DFT results

a bilayer of ZrSSe (S-Zr-Se from the bottom) on HfSe2 in AbC BcA stacking, sites lettered from the bottom, anions in capitals, strained to a common lattice by rev-vdW-DF2 (remark: not checked against measurements; sensitive to the choice of valence shells) -> energy relative to AbC AbC stacking 30.90 meV per unit cell, interlayer spacing between the facing atomic planes 3.126 Å
a parallel bilayer of CdBr2 midway between AbC AbC and AbC BcA stacking, sites lettered from the bottom, anions in capitals by r2SCAN+rVV10 (remark: not checked against measurements) -> energy relative to AbC AbC stacking 13.37 meV per unit cell, interlayer spacing between the facing atomic planes 3.314 Å
a bilayer of BiTeCl (Te-Bi-Cl from the bottom) in AbC BcA stacking, sites lettered from the bottom, anions in capitals by rev-vdW-DF2 (remark: not checked against measurements; sensitive to the choice of valence shells) -> energy relative to AbC AbC stacking 7.31 meV per unit cell, interlayer spacing between the facing atomic planes 3.034 Å